{"formula": "BaCoAgP", "sg": "#129", "xc": "DFT (r2SCAN)", "remark": "metallic, and in good metals electrons carry most of the heat", "Pugh's ductility index (B/G)": 2.32, "speed of longitudinal sound waves [km/s]": 3.75, "transverse acoustic velocity [km/s]": 1.96, "Debye velocity [km/s]": 2.20, "Debye temperature θD [K]": 234, "κ_min [W m⁻¹ K⁻¹]": 0.55}
{"formula": "Pd6ZnIn5", "sg": "#71", "xc": "DFT (r2SCAN)", "remark": "metallic, and in good metals electrons carry most of the heat", "Pugh's ductility index (B/G)": 3.89, "speed of longitudinal sound waves [km/s]": 4.16, "transverse acoustic velocity [km/s]": 1.82, "Debye velocity [km/s]": 2.06, "Debye temperature θD [K]": 239, "κ_min [W m⁻¹ K⁻¹]": 0.66}
{"formula": "Mg2Rh5SiB2", "sg": "#127", "xc": "DFT (r2SCAN)", "remark": "metallic, and in good metals electrons carry most of the heat", "Pugh's ductility index (B/G)": 2.04, "speed of longitudinal sound waves [km/s]": 6.63, "transverse acoustic velocity [km/s]": 3.61, "Debye velocity [km/s]": 4.02, "Debye temperature θD [K]": 518, "κ_min [W m⁻¹ K⁻¹]": 1.4}
{"formula": "NaV3(PO4)3", "sg": "#46", "xc": "r2SCAN+U", "Pugh's ductility index (B/G)": 1.66, "speed of longitudinal sound waves [km/s]": 7.40, "transverse acoustic velocity [km/s]": 4.28, "Debye velocity [km/s]": 4.75, "Debye temperature θD [K]": 620, "κ_min [W m⁻¹ K⁻¹]": 1.7}
{"formula": "LaFe2SnO6", "sg": "P1", "xc": "r2SCAN+U", "Pugh's ductility index (B/G)": 2.53, "speed of longitudinal sound waves [km/s]": 5.95, "transverse acoustic velocity [km/s]": 3.03, "Debye velocity [km/s]": 3.39, "Debye temperature θD [K]": 437, "κ_min [W m⁻¹ K⁻¹]": 1.2}
{"formula": "FeCoB", "sg": "#51", "xc": "DFT (r2SCAN)", "remark": "metallic, and in good metals electrons carry most of the heat", "Pugh's ductility index (B/G)": 1.63, "speed of longitudinal sound waves [km/s]": 7.70, "transverse acoustic velocity [km/s]": 4.48, "Debye velocity [km/s]": 4.97, "Debye temperature θD [K]": 709, "κ_min [W m⁻¹ K⁻¹]": 2.1}
{"formula": "Ca3Cu2Ga7", "sg": "R-3m", "xc": "DFT (r2SCAN)", "remark": "metallic, and in good metals electrons carry most of the heat", "Pugh's ductility index (B/G)": 1.55, "speed of longitudinal sound waves [km/s]": 4.81, "transverse acoustic velocity [km/s]": 2.83, "Debye velocity [km/s]": 3.14, "Debye temperature θD [K]": 354, "κ_min [W m⁻¹ K⁻¹]": 0.84}
{"formula": "potassium lutetium sulfide", "sg": "#166", "xc": "DFT (r2SCAN)", "Pugh's ductility index (B/G)": 1.49, "speed of longitudinal sound waves [km/s]": 4.49, "transverse acoustic velocity [km/s]": 2.67, "Debye velocity [km/s]": 2.96, "Debye temperature θD [K]": 303, "κ_min [W m⁻¹ K⁻¹]": 0.65}
{"formula": "U3Pd3Sb4", "sg": "#220", "xc": "DFT (r2SCAN)", "Pugh's ductility index (B/G)": 2.12, "speed of longitudinal sound waves [km/s]": 3.78, "transverse acoustic velocity [km/s]": 2.03, "Debye velocity [km/s]": 2.27, "Debye temperature θD [K]": 236, "κ_min [W m⁻¹ K⁻¹]": 0.53}
{"formula": "Sc4AgIn3", "sg": "#123", "xc": "DFT (r2SCAN)", "remark": "metallic, and in good metals electrons carry most of the heat", "Pugh's ductility index (B/G)": 2.08, "speed of longitudinal sound waves [km/s]": 4.51, "transverse acoustic velocity [km/s]": 2.44, "Debye velocity [km/s]": 2.72, "Debye temperature θD [K]": 290, "κ_min [W m⁻¹ K⁻¹]": 0.67}
{"formula": "Cu2MnSnTe4", "sg": "#121", "xc": "r2SCAN+rVV10", "Pugh's ductility index (B/G)": 2.64, "speed of longitudinal sound waves [km/s]": 3.63, "transverse acoustic velocity [km/s]": 1.82, "Debye velocity [km/s]": 2.04, "Debye temperature θD [K]": 198, "κ_min [W m⁻¹ K⁻¹]": 0.43}
{"formula": "Ta3Ru4Cu", "sg": "#47", "xc": "DFT (r2SCAN)", "remark": "metallic, and in good metals electrons carry most of the heat", "Pugh's ductility index (B/G)": 2.70, "speed of longitudinal sound waves [km/s]": 5.27, "transverse acoustic velocity [km/s]": 2.62, "Debye velocity [km/s]": 2.94, "Debye temperature θD [K]": 355, "κ_min [W m⁻¹ K⁻¹]": 0.96}